Computed values

| formula | symmetry | case | theory | result | experiment |
|---|---|---|---|---|---|
| NaYBe4N4 | I4/mcm | - | r2SCAN | crystal density 3.19 g cm⁻³; energy relative to competing phases 24 meV atom⁻¹; E_coh 5.16 eV/atom | - |
| PtICl | P-1 | - | r2SCAN+rVV10 | crystal density 7.10 g cm⁻³; E_coh 3.30 eV/atom | - |
| Ga2(HPO3)3·H2O | P1 | - | PBE | crystal density 2.05 g cm⁻³; energy relative to competing phases 52 meV atom⁻¹; E_coh 4.45 eV/atom | - |
| CsNbTe3 | Pnna | - | r2SCAN+rVV10 | crystal density 5.69 g cm⁻³; E_coh 3.81 eV/atom; DOS(EF) 0.25 per eV per atom | - |
| KInI4 | I222 | - | r2SCAN | crystal density 3.74 g cm⁻³; E_coh 2.40 eV/atom | - |
| Bi4IrI3 | C2/m | - | r2SCAN+rVV10 | crystal density 8.23 g cm⁻³; energy relative to competing phases 47 meV atom⁻¹; E_coh 3.00 eV/atom | - |
| lanthanum triiodide | Fddd | - | r2SCAN | crystal density 4.10 g cm⁻³; energy relative to competing phases 32 meV atom⁻¹; E_coh 3.67 eV/atom | LaI3 (Cmcm): cohesive energy 3.67 eV per atom (heats of formation); LaI3 (orthorhombic, Cmcm): density 5.6 g/cm³ (298 K) |
| RbCrH2O | Cmcm | - | r2SCAN | crystal density 3.44 g cm⁻³; E_coh 3.26 eV/atom | - |
| AgSnSe2 | R-3m | - | r2SCAN | crystal density 6.92 g cm⁻³; E_coh 3.13 eV/atom; DOS(EF) 0.24 per eV per atom | AgSnSe2 (cubic, Fm-3m): density 6.98 g/cm³ (X-ray density) |
| Cs2Ta4O11 | Imm2 | - | r2SCAN | crystal density 6.59 g cm⁻³; E_coh 6.72 eV/atom | - |
| Li2MnFe2O5 | P1 | - | r2SCAN | crystal density 3.87 g cm⁻³; E_coh 4.90 eV/atom | - |
| AgCuF3 | I4/mcm | - | r2SCAN | crystal density 6.07 g cm⁻³; energy relative to competing phases 31 meV atom⁻¹; E_coh 3.43 eV/atom | - |
| ThHg2 | P63/mmc | - | r2SCAN | crystal density 13.55 g cm⁻³; energy relative to competing phases -62 meV atom⁻¹; E_coh 2.65 eV/atom; DOS(EF) 0.26 per eV per atom | - |
| Li3ScO2(N3)2 | C2/m | - | r2SCAN | crystal density 2.46 g cm⁻³; energy relative to competing phases 94 meV atom⁻¹; E_coh 4.76 eV/atom | - |
| GeBr | P-3m1 | - | r2SCAN+rVV10 | crystal density 4.25 g cm⁻³; energy relative to competing phases 27 meV atom⁻¹; E_coh 3.17 eV/atom | - |
| MgZr3I6 | R-3 | - | r2SCAN+D3 | crystal density 5.42 g cm⁻³; energy relative to competing phases 205 meV atom⁻¹ | - |
| HfTaNbO7 | P1 | no spin | r2SCAN+rVV10 | crystal density 9.30 g cm⁻³; E_coh 7.44 eV/atom | - |
| Re2TeSe3 | P-1 | - | r2SCAN+rVV10 | crystal density 9.17 g cm⁻³; energy relative to competing phases 40 meV atom⁻¹; E_coh 4.78 eV/atom | - |
| Ho3Pt3PbGe2 | P-62m | - | PBE | crystal density 12.66 g cm⁻³; energy relative to competing phases 137 meV atom⁻¹; DOS(EF) 0.43 per eV per atom | - |
| ThCr2Si2-type BaCo2As2 | I4/mmm | - | r2SCAN | crystal density 6.80 g cm⁻³; energy relative to competing phases -16 meV atom⁻¹; E_coh 4.08 eV/atom; DOS(EF) 0.55 per eV per atom | - |
| WC-type niobium mononitride | - | - | r2SCAN | crystal density 8.17 g cm⁻³; energy relative to competing phases 6 meV atom⁻¹; E_coh 6.94 eV/atom; DOS(EF) 0.08 per eV per atom | NbN (NaCl type, Fm-3m): cohesive energy 7.49 eV per atom; NbN (fcc, Fm-3m): density 8.4 g/cm³ (298 K) |
| orthorhombic GeS | Pnma | - | rev-vdW-DF2 | crystal density 4.07 g cm⁻³; energy relative to competing phases 24 meV atom⁻¹ | density 4.2 g/cm³ (orthorhombic, B16 type) |
| SrFeScO4 | R3m | - | r2SCAN+U | crystal density 4.24 g cm⁻³; energy relative to competing phases 169 meV atom⁻¹ | - |
| Tl2WO4 | C2 | - | r2SCAN+rVV10 | crystal density 8.29 g cm⁻³; E_coh 5.26 eV/atom | Tl2WO4 (hexagonal): density 7.854 g/cm³ |